Calculated properties

HSE06+D3(BJ) run on monoclinic PtSnV₂Se₈ (space group C2/m, No. 12), freestanding sheet, 1L finished: largest spin moment on one atom = 1.437 μB
r2SCAN+SOC run on monoclinic Ti₃InN (space group C2/m, No. 12) finished: density of states within about 0.4 eV of the Fermi level = 0.636 states/eV per atom
r2SCAN meta-GGA run on tetragonal MgAu₂Bi (space group P4/mmm, No. 123), (110) surface, d_slab = 9.7 Å finished: surface energy = 0.6 J/m²
BEEF-vdW run on CdZnO2 (space group Cmc21), (010) surface, 12.6 Å film finished: ionization potential = 5.6 eV